Q: What does DFT (r2SCAN) give for a neutral Hf vacancy (site 3 of 5) in Hf5ZrN4O6 in Cm (32-atom cell) (remark: doubtful)?
A: The largest on-site spin moment is 1.087 Bohr magnetons.

Task: estimate the DFT (LDA) result for a Mg$_5$Pd$_4$Ni(101) slab in P4/mmm (t$_{film}$ = 11.8 Å) (remark: doubtful).
Answer: density of states N(E) averaged over approximately E$_F$ ± 0.2 eV 0.424 states/eV per atom

Q: What does r²SCAN+SOC give for a LuRhSn(10$\bar{1}$0) slab in P$\bar{6}$2m (t$_{film}$ = 19.5 Å)?
A: The work function Φ is 3.9 eV.

Task: estimate the DFT (r2SCAN) result for the (001) surface of SrH4N2 in I41/amd (5.5 Å film).
Answer: ionisation energy 4.0 eV

Q: What does DFT (r2SCAN) give for VNi$_2$Al$_3$ in P4/mmm?
A: The cell length a is 2.777 angstrom, the c lattice constant is 9.730 angstrom, the mass density is 5.516 g/cc, the mean NN distance is 2.507 angstrom and the minimum atomic pair distance r$_{min}$ is 2.463 angstrom.

Q: What does HISS give for a LaPdZn$_2$Si(100) slab in Imm2 (t$_{film}$ = 8.5 Å)?
A: The density of states N(E) averaged over approximately E$_F$ ± 0.2 eV is 0.341 states/eV per atom.

Q: What does PBEsol+SOC give for TaCo$_4$Ga$_3$ in I4/mmm?
A: The density of states N(E) averaged over approximately E$_F$ ± 0.2 eV is 0.405 states/eV per atom, the largest on-site spin moment is 0.604 Bohr magnetons and the maximum magnitude of the site-projected orbital moment is 0.032 Bohr magnetons.

Task: estimate the MACE-MPA-0 (machine-learned potential) result for a scheelite SrWO$_4$(101) slab (t$_{film}$ = 4.9 Å).
Answer: surface formation energy 0.5 J/m²

Task: estimate the HISS result for Ru$_4$Ni in Immm.
Answer: calculated energy gap 0.0 eV

Task: estimate the optPBE-vdW result for Au2Al in Fm-3m.
Answer: density of states N(E) averaged over approximately E$_F$ ± 0.2 eV 0.335 states/eV per atom and ⟨v$_F$⟩ 12.99 10⁵ m/s

Task: estimate the DFT (PBEsol) result for MnRu5Ga4 in P4/mmm (remark: without LO-TO splitting).
Answer: top zone-centre optical mode 290 1/cm

Q: What does MACE-MPA-0 (machine-learned potential) give for Sr$_2$Rh$_3$Sb$_4$ in Fmmm?
A: The V/N is 25 Å^3/atom.

Q: What does DFT (r2SCAN) give for the (100) surface of InAl4P2As3 in Imm2 (6.0 Å film)?
A: The calculated energy gap is 0.4 eV.

Q: What does DFT (PBEsol) give for HgZn$_2$S$_2$Se in R3m (remark: without LO-TO splitting)?
A: The top zone-centre optical mode is 314 1/cm.

Q: What does DFT (PBEsol) give for CdMg$_3$S$_3$Se in Amm2?
A: The m$_h$* (harmonic average over directions) is 0.471 mₑ.

Q: What does DFT (PBEsol) give for BaPb$_2$Nb$_2$O$_8$ in R3m?
A: The ΔH$_f$ is -2.3 eV per atom.

Task: estimate the hybrid DFT (HSE06) result for the Si$_{Ga}$ defect in InGaS$_3$ in P6$_1$ (on 1 of 6 sublattice sites) (remark: doubtful: it includes the strain energy of another functional's geometry).
Answer: substitution energy 1.5 eV

Task: estimate the BLYP result for a neutral Al vacancy (next to 9 Al and 2 Mn) in MnCoAl12 in Amm2 (28-atom cell, from the pure elements) (remark: doubtful: it includes the strain energy of another functional's geometry).
Answer: formation energy E$_f$ 0.6 eV

Task: estimate the DFT (PBEsol) result for IrRhCoNi in R3m.
Answer: V/N 12 Å^3/atom

Task: estimate the DFT (r2SCAN) result for the W$_{Nb}$ defect (site 1 of 2) in Nb$_4$ZnAlC$_2$ in P$\bar{6}$m2 (on 1 of 16 sublattice sites).
Answer: cell length a 3.125 angstrom, c lattice constant 13.71 angstrom, mean dopant–neighbour distance over the 3 closest atoms 2.136 angstrom and per-atom volume change ΔV/V$_0$ -0.665 %

Task: estimate the rVV10 result for a 2D form of Hf$_2$S$_3$Se in P2$_1$/m (number of layers: 1).
Answer: ΔH$_f$ -1.5 eV per atom

Q: What does r²SCAN+rVV10 give for a TaNi$_2$Ga(110) slab in Fm$\bar{3}$m (t$_{film}$ = 6.3 Å)?
A: The work function Φ is 4.6 eV.

Task: estimate the DFT (PBEsol) result for KBaSb in F$\bar{4}$3m.
Answer: ΔH$_f$ -0.8 eV per atom

Task: estimate the hybrid DFT (HSE06) result for a GaAlAsSb(11$\bar{2}$0) slab in R3m (t$_{film}$ = 10.4 Å).
Answer: conduction band minimum below the vacuum level 4.1 eV